formula; case; method; remark; quadrupole coupling C_Q of ¹⁷O [MHz]
amorphous 3:2:1 indium-gallium-zinc oxide; "O atom (bonded to 2 In and 1 Ga; to 2 In and 2 Ga without the defect; 3.08 Å from the defect) at an O vacancy holding one H (charge -1; as H on metal; the missing O was bonded to 1 In, 2 Ga and 1 Zn; nearest metals Ga at 1.8 Å, In at 1.9 Å, Ga at 2.3 Å, Zn at 2.3 Å and Ga at 3.5 Å)"; LAK on r²SCAN geometries; "such values missed their lab check; a learned potential made the glass; metals trap two of the electrons, and in HSE06 such forms are almost never as stable as charge +1"; 1.45
amorphous Ga-Zn oxide (Ga:Zn = 1:1); O atom (bonded to 4 Zn at 1.90 to 1.98 Å), defect-free, quenched sample 4; LAK on r²SCAN geometries; "such values missed their lab check; a learned potential made the glass"; -1.25
non-crystalline Ga-Zn oxide of metal composition Ga:Zn = 2:1; "O atom (bonded to 1 Ga and 3 Zn; to 1 Ga and 2 Zn without the defect; 3.58 Å from the defect) at an O vacancy (charge +2; the missing O was bonded to 2 Ga and 1 Zn; nearest metals Ga at 2.3 Å, Zn at 2.3 Å, Ga at 2.4 Å, Ga at 3.1 Å and Ga at 3.4 Å)"; HSE06 on r²SCAN geometries; "such values missed their lab check; a learned potential made the glass"; 3.64
non-crystalline In-Zn oxide of metal composition In:Zn = 5:1; "O atom (bonded to 3 In and 2 Zn; to 3 In and 1 Zn without the defect; 3.99 Å from the defect) at an O vacancy holding one H (charge +1; as H on metal; the missing O was bonded to 2 In and 1 Zn; nearest metals Zn at 1.9 Å, In at 2.2 Å, In at 2.6 Å, Zn at 2.7 Å and In at 3.3 Å)"; HSE06 on r²SCAN geometries; "such values missed their lab check; a learned potential made the glass; includes a lasting rearrangement of the glass"; 0.81